Task: estimate the DFT (PBEsol) result for ordered InSn$_{0.5}$Ge$_{0.5}$Te$_2$ (space group P-1) (P2/m order).
Answer: V/N 28.8 Å³ per atom

Task: estimate the MACE-MPA-0+D3(BJ) (machine-learned potential) result for ordered InSe$_{1.25}$S$_{0.75}$ (space group Cm) (Cm order with 52% unlike pairs).
Answer: V/N 24.5 Å³ per atom

Task: estimate the DFT (PBEsol) result for AlCFe$_2$Ni (space group P4/mmm).
Answer: V/N 10.3 Å³ per atom

Q: What does r2SCAN meta-GGA give for HfPbRb$_2$Se$_4$ (space group P2/m)?
A: The V/N is 30.5 Å³ per atom.

Task: estimate the PET-OMAD-S (machine-learned potential) result for BaMg2Au2 (space group I4/mmm) (+0.75% uniaxial strain along [001]).
Answer: V/N 24.5 Å³ per atom

Q: What does SG4 give for ordered LaCdSi$_{0.25}$Ge$_{0.75}$ (space group C2)?
A: The V/N is 24.8 Å³ per atom.

Task: estimate the r2SCAN meta-GGA result for F$_4$KO$_2$OsRb (space group Cm).
Answer: V/N 15.6 Å³ per atom

Q: What does WC give for ordered RuAl$_{1.5}$Ga$_{0.5}$ (space group C2)?
A: The V/N is 13.9 Å³ per atom.